Computed values

When a neutral gallium-on-selenium antisite defect (Ga_Se) in ordered GaTe₀.₅Se₀.₅ in P6̄m2 (32-atom cell, from the pure elements) is calculated with PET-OMat-S+D3(BJ) (machine-learned potential), the E_form is 2.46 eV.